Calculated properties

- Mg₅Ga₄Bi [P4/mmm]: DFT (r2SCAN) computed band gap in the presence of spin-orbit coupling 0.00 eV
- Sc₄AuPSe₂ [P2/m]: DFT (r2SCAN) computed band gap in the presence of spin-orbit coupling 0.00 eV
- KCuZrTe₂S [Cmcm]: r2SCAN+rVV10 computed band gap in the presence of spin-orbit coupling 0.00 eV
- Ba₃Pd₄Bi₂ [C2/m]: r2SCAN+rVV10 computed band gap in the presence of spin-orbit coupling 0.00 eV
- ScHf₂Ru₃ [P4/mmm]: DFT (r2SCAN) computed band gap in the presence of spin-orbit coupling 0.00 eV
- Sr₂PaH₈ [Immm]: DFT (r2SCAN) computed band gap in the presence of spin-orbit coupling 0.00 eV
- DyPt₂Si₂ [P4/nmm]: DFT (r2SCAN) (remark: 4f levels left out) computed band gap in the presence of spin-orbit coupling 0.00 eV
- BaSc₂Sb₂O [P4/mmm]: hybrid DFT (HSE06) computed band gap in the presence of spin-orbit coupling 0.00 eV
- Th₃PN₆ [Cmc2₁]: DFT (r2SCAN) computed band gap in the presence of spin-orbit coupling 0.00 eV
- LiInSbS4 [Imma]: DFT (r2SCAN) computed band gap in the presence of spin-orbit coupling 0.00 eV
- Hf₅Mn₄Zn [P4/mmm]: DFT (r2SCAN) computed band gap in the presence of spin-orbit coupling 0.00 eV
- Au₅In₂Sn₂ [C2/m]: DFT (r2SCAN) computed band gap in the presence of spin-orbit coupling 0.00 eV